DFT results

When Sc₃ZnGa₂ [P3̄m1] is calculated with DFT-r2SCAN, the ⟨q_Bader⟩(Sc) is 1.40 e, the ⟨q_Bader⟩(Zn) is -1.14 e and the ⟨q_Bader⟩(Ga) is -1.52 e.

We ran r2SCAN+rVV10 on Tl4HgBr6 [P4/mnc] and found that its elastic stiffness C11 is 32.7 GPa, its elastic stiffness C12 is 15.5 GPa, its elastic stiffness C13 is 18.1 GPa, its elastic stiffness C33 is 33.1 GPa, its elastic stiffness C44 is 13.1 GPa and its elastic stiffness C66 is 12.4 GPa.

We ran DFT-r2SCAN on Ca5Sn3 [I4/mcm] and found that its Ca 3d partial density of states at the Fermi level per eV per Ca atom is 0.17, its Sn 5s partial density of states at the Fermi level per eV per Sn atom is 0.002 and its Sn 5p partial density of states at the Fermi level per eV per Sn atom is 0.33.

When C₂₈H₂₄Cd₂N₆O₁₂ [P1̄] is calculated with DFT-HSE06, the calculated minimum vertical gap between the valence and conduction bands is 3.74 eV and the calculated band gap including spin-orbit coupling is 3.72 eV.